| Crystal | Symmetry | Case | Method | Remark | Result |
|---|---|---|---|---|---|
| gaseous WF | - | name: tungsten monofluoride | ωB97M-V//ωB97X-D3(BJ) | not checked against measurements; includes a large, rough spin-orbit shift | IP_vert 8.18 eV; adiabatic ionization energy (AIE) 7.97 eV |
| clean (110) surface of tungsten | - | reaction CH3O3S* + H2O → MeSO3H + OH* at a full inhibitor layer of methanesulfonic acid (bound by MeSO3H → CH3SO3* + ½ H2; 6.1 per nm²), 1.48 nm² periodic slab model | rev-vdW-DF2//r2SCAN+rVV10 | r2SCAN+rVV10 missed its lab check on layers' densities and losses; a higher saddle may lie on the way; a lower path may exist; includes a rearrangement of the surface; the top comes before the co-reactant splits | transition-state energy relative to the adsorbed state 2.05 eV |
| amorphous In-Ga-Zn oxide (In:Ga:Zn = 2:1:3) | - | O atom (bonded to 1 Ga and 2 Zn; 3.12 Å from the defect) at an O vacancy holding one H (charge +1; as H on metal; the missing O was bonded to 1 In, 1 Ga and 2 Zn; nearest metals Ga at 1.8 Å, Zn at 2.0 Å, Zn at 2.4 Å, In at 2.6 Å and Zn at 3.5 Å) | LAK on r2SCAN geometries | such values missed their lab check; a learned potential made the glass | NQCC C_Q for ¹⁷O -3.68 MHz |
| a-HfO2 (6.7 OH/nm²) | - | Cl atom (in ClOS; bonded to S; accepting an H bond from O) of reacted SOCl2 (split into ClO2S (with O from the slab, on Hf) and Cl (on Hf)), coverage 0.84 × 10¹⁴ cm⁻² | r2SCAN+rVV10 | one small patch, and a learned potential made the glass; other products may be lower | Cl-S bond distance 2.30 Å; accepted H-bond length (H···acceptor, O donor) 2.08 Å; height z (z = 0 at the top heavy atom of the adsorbate-free surface) 0.8 Å |
| a-GaZnO (Ga:Zn = 5:1) | - | O atom (bonded to 4 Ga; to 3 Ga without the defect; 2.34 Å from the defect) at interstitial H (charge -1; as H on metal; nearest metals Ga at 1.7 Å, Ga at 2.0 Å, Ga at 2.2 Å, Ga at 2.7 Å and Ga at 2.9 Å) | HSE06 on r2SCAN geometries | such values missed their lab check; a learned potential made the glass; usually not the lowest form at this charge | NQCC C_Q for ¹⁷O -3.01 MHz |
| B-Ta2O5 | C2/c | interstitial Cl | r2SCAN with HSE06 band edges | a lower state may be missing; the host's gap is unsure | trap level E_t − E_v (-1/+1) 2.72 eV; trap depth E_c − E_t (-1/+1) 2.02 eV |
| interstitial H at the coincidence interface of B20 CoSi(001) with two sheets of graphene | - | one solute atom per 0.77 nm², matched at 4:15 surface cells, rotated by 15°, graphene strained by 0.8% and -3% | r2SCAN+rVV10 | the same calculation in r2SCAN missed its lab check; an idealized interface, with no sites tried inside the graphene; may not be fully relaxed; the host has moments that may be an artifact; the interface was relaxed in a higher electronic state | Rice-Wang strengthening energy per solute atom (negative if embrittling) with the solute on the graphene fracture surface 1.70 eV; change in the work of separation per area (solute on the graphene fracture surface) 0.36 J/m² |
| polar orthorhombic ZrO2 (S.G. 29, Pca21), 3.12% O site vacancies, uncompensated | - | (001)-oriented film, +2% biaxial strain, Zr32O62 supercell | DFT-PBEsol | not checked against measurements | cell parameter a 5.359 Å; lattice constant b 5.153 Å; unit-cell dimension along the c axis 4.985 Å |
| a-InGaO (In:Ga = 2:1) | - | O atom (bonded to 3 In and 1 Ga; 3.60 Å from the defect) at interstitial H (charge -1; as H on metal; nearest metals In at 1.8 Å, In at 2.2 Å, Ga at 2.3 Å, In at 2.6 Å and Ga at 3.5 Å) | LAK on r2SCAN geometries | such values missed their lab check; a learned potential made the glass; usually not the lowest form at this charge | NQCC C_Q for ¹⁷O -3.62 MHz |
| amorphous SiO2 with 4.1 OH per nm² | - | reaction O-H* + MoO2Cl2 → O-MoO2Cl* + HCl at a full inhibitor layer of pyridine (bound by pyridine → pyridine*; 2.1 per nm²), less one molecule per cell,, 1.45 nm² cell, gas at 10 Pa | transition-state theory on rev-vdW-DF2//r2SCAN+rVV10 | not checked against measurements; one patch of a glass that a learned potential made; the slab has a lower form; with estimated vibrations | Arrhenius parameter E_a for the rate constant from the adsorbed state at 400 °C 0.93 eV; base-10 logarithm of the unimolecular rate constant from the adsorbed state in s⁻¹ at 400 °C 6.2; log10 of the rate constant of the reverse reaction in s⁻¹ at 400 °C 11.7; log10 of the reaction probability per impingement at T = 400 °C -4.8 |
| Sn substituting for one Ni atom at a depth of 0.3 Å in Ni/Si-terminated NiSi(111) | - | axis convention b < a < c, Sn relaxes away from the substitutional site | rev-vdW-DF2 | metastable, as the impurity lies lower away from the site | z(Sn) − z(top atoms of clean surface) 1.46 Å; Δr(Sn) relative to the lattice site 1.79 Å; distance between Sn and the closest Si atom 2.77 Å; distance between Sn and the closest Ni atom 2.99 Å; partial charge on Sn from Bader analysis 0.34 e; maximum host-atom displacement 0.43 Å |
| elementary step Ru(CH2CHCHCH2)* + * → Ru(CH2CHCCH2)* + H* on Ru(10-15) | - | - | harmonic transition-state theory on optB88-vdW//rev-vdW-DF2 | the same calculation in rev-vdW-DF2 missed its lab check on barriers | decadic logarithm of the forward rate coefficient in s⁻¹ at 200 °C 3.5; decadic logarithm of the forward rate coefficient in s⁻¹ at 300 °C 5.1; decadic logarithm of the forward rate coefficient in s⁻¹ at 400 °C 6.3; base-10 logarithm of the per-site reverse rate constant in s⁻¹ at 300 °C and unit coverages 5.9 |
| InAl7N8 | Cm | interstitial As, an ordered alloy | DFT-r2SCAN | the spin is unsure; a lower state may be missing | number of unpaired electrons in the +3 charge state 0.0; number of unpaired electrons in the +1 charge state 2; number of unpaired electrons in the 0 charge state 1; number of unpaired electrons in the -1 charge state 0.0; As local moment for q = +1 (PAW sphere) 0.50 μ_B; As local moment for q = 0 (PAW sphere) 0.31 μ_B |
| gaseous (CH2SiH2)3 | - | name: 1,3,5-trisilacyclohexane | binary-encounter-Bethe (BEB) theory on Hartree-Fock orbitals with an ωB97M-V threshold | not checked against measurements | total ionization cross section at an incident electron energy of 100 eV 18.1 Å²; total ionization cross section at an incident electron energy of 200 eV 13.8 Å²; total ionization cross section at an incident electron energy of 500 eV 7.79 Å²; total ionization cross section at an incident electron energy of 1000 eV 4.65 Å² |
| CH3CHCH2 adsorbed on Si-terminated tetragonal MoSi2(112) | - | - | detailed balance with unit sticking on rev-vdW-DF2 | this method missed its lab check on binding energies | log₁₀ of the desorption rate coefficient in s⁻¹ at 200 °C 5.1; log₁₀ of the desorption rate coefficient in s⁻¹ at 300 °C 7.3; log₁₀ of the desorption rate coefficient in s⁻¹ at 400 °C 8.9 |
| amorphous Hf2Si2O5N2 | - | reaction Hf-N + NH3 → Hf-NH2 + H-N of one molecule with one Hf-N bond, at one 2.01 Å bond picked for a low transition state and for a low product, with the attacked Hf bonded to 4 O and 2 N, and the leaving N to 2 Si and 1 Hf at angles of 121° and 138° to the bond | r2SCAN+rVV10 | a learned potential made the glass; other bonds change too; rough, as the saddle's unstable mode wasn't resolved; the attacked bond doesn't fully break; a higher saddle may lie on the way | ZPE correction to the barrier measured from the separated reactants (free gas and empty glass) 0.05 eV |